DFT results

Boltzmann equation in r²SCAN+rVV10 predicts that NbF4 (niobium tetrafluoride) in I4/mmm (remark: without scattering by spins) has a 300 K lattice thermal conductivity (LTC) in the lowest-κ direction from r2SCAN Boltzmann transport calculations of 1.79 W/mK and an average lattice thermal conductivity at 300 K from the Boltzmann transport equation with r2SCAN of 4.36 W/mK.